Computed values

## δ′-NNb
r2SCAN+rVV10 results
remark: doubtful: the pseudopotential, basis or grid may have caused an error
E<sub>form</sub>: -1.13 eV per atom
experimental value: NNb (phase not stated): formation enthalpy -59 kcal/mol (298 K)

## AlCMnV (space group P3m1), P3m1 chemical order, 17% hetero-pairs
MACE-MPA-0 (machine-learned potential) results
E<sub>form</sub>: -0.37 eV per atom

## CoO<sub>2</sub>Sn (space group Pmmm)
DFT-PBE results
remark: doubtful
E<sub>form</sub>: -0.58 eV per atom

## Ga<sub>2</sub>In<sub>2</sub>NSb<sub>3</sub> (space group R3m)
MACE-MPA-0 (machine-learned potential) results
E<sub>form</sub>: 0.05 eV per atom

## Hf4TiO10 (space group C2/m)
DFT-PBE results
E<sub>form</sub>: -3.37 eV per atom

## PbS<sub>2</sub>Sn (space group R3m)
MACE-MPA-0 (machine-learned potential) results
E<sub>form</sub>: -0.34 eV per atom

## C<sub>2</sub>MoSi (space group P3m1)
optB86b-vdW results
remark: doubtful: it includes the strain energy of another functional's geometry
E<sub>form</sub>: 0.20 eV per atom

## C<sub>3</sub>Ge<sub>3</sub>Sn<sub>2</sub>V<sub>4</sub> (space group P3m1)
rev-vdW-DF2 results
E<sub>form</sub>: 0.54 eV per atom

## Ge<sub>3</sub>Si (space group P-4m2)
SevenNet-0 (machine-learned potential) results
E<sub>form</sub>: -0.01 eV per atom

## YSc3InN5 (space group Cm)
DFT-PBE results
remark: doubtful: it includes the strain energy of another functional's geometry
E<sub>form</sub>: -1.60 eV per atom

## HfPdS<sub>4</sub> (space group P2/m)
rVV10 results
E<sub>form</sub>: -0.93 eV per atom

## Ca<sub>2</sub>P<sub>2</sub>Zn (space group I4/mmm)
PET-OMAD-S (machine-learned potential) results
E<sub>form</sub>: -0.85 eV per atom